DFT results

According to MACE-MPA-0 (machine-learned potential), Pb3Se4 (space group No. 55) has a lowest ω_opt(Γ) (< 0 if imaginary) of 12.55 cm^-1.
At the MACE-MPA-0 (machine-learned potential) level, Sc2Ag (space group No. 139) shows a lowest ω_opt(Γ) (< 0 if imaginary) of 114.8 cm^-1.
According to r2SCAN+rVV10, CdGeI4 (space group No. 12) has a lowest ω_opt(Γ) (< 0 if imaginary) of 38.61 cm^-1.
At the DFT-PBEsol level, CaCd2SSe2 (space group No. 44) shows a lowest ω_opt(Γ) (< 0 if imaginary) of 37.54 cm^-1, a relative permittivity εr (electronic contribution, averaged over directions) of 5.853 and an orientationally averaged refractive index in the long-wavelength limit of 2.419.
At the MACE-MPA-0 (machine-learned potential) level, CoPdGeSi3 (space group No. 160) shows a lowest ω_opt(Γ) (< 0 if imaginary) of 74.99 cm^-1.
At the DFT-PBEsol level, Cd2SeTe (space group No. 115) shows a lowest ω_opt(Γ) (< 0 if imaginary) of 37.48 cm^-1.
At the MACE-MPA-0 (machine-learned potential) level, MoIrAu (space group No. 11) shows a lowest ω_opt(Γ) (< 0 if imaginary) of 71.06 cm^-1.
According to DFT-PBEsol, Y3Ru2Au (space group P4/mmm) has a lowest ω_opt(Γ) (< 0 if imaginary) of 58.13 cm^-1.